- amorphous InGaZnO4 of low density (5.53 g/cm³), Zn atom (bonded to 4 O; 4.00 Å from the defect) at an O vacancy (charge +2; the missing O was bonded to 2 In and 1 Zn; nearest metals In at 2.2 Å, In at 2.4 Å, Zn at 2.6 Å, Zn at 3.7 Å and Zn at 3.7 Å): DFT (r2SCAN) (remark: such values missed their lab check; a learned potential made the glass) C_Q(⁶⁷Zn) 27.8 MHz, η (EFG) 0.81